Compound; Symmetry; Case; Method; Result
orthorhombic Co₂NiZr₂; Immm; -; DFT (r2SCAN); density of states within about 0.2 eV of the Fermi level 1.111 states/eV per atom
rammelsbergite (NiAs2); Pnnm; -; hybrid DFT (HSE06); density of states within about 0.2 eV of the Fermi level 0.278 states/eV per atom
orthorhombic CHf₃N₃Nb; Pmmm; -; AM05; density of states within about 0.2 eV of the Fermi level 0.305 states/eV per atom
tetragonal Ag₂PbTe₄Zn; I4̄2m; under 1 GPa; r2SCAN+SOC; density of states within about 0.2 eV of the Fermi level 0.240 states/eV per atom
YTiO; P4/nmm; -; hybrid DFT (HSE06); "density of states within about 0.2 eV of the Fermi level 0.681 states/eV per atom; elastic constant C11 140.3 GPa; elastic constant C12 195.0 GPa; elastic constant C13 78.80 GPa; elastic constant C33 253.5 GPa; elastic constant C44 93.98 GPa"
orthorhombic La₂PdSi; Amm2; -; N12; "density of states within about 0.2 eV of the Fermi level 0.888 states/eV per atom; mean Fermi velocity 2.032 10⁵ m/s"
rhombohedral Cd₂Ir₃Zr₂; R3̄m; +2.4% [11̄00] uniaxial strain; rMS-RPBEl; density of states within about 0.2 eV of the Fermi level 0.511 states/eV per atom
orthorhombic ordered TaAs₀.₅P₀.₅; Imm2; -; BEEF-vdW; density of states within about 0.2 eV of the Fermi level 0.142 states/eV per atom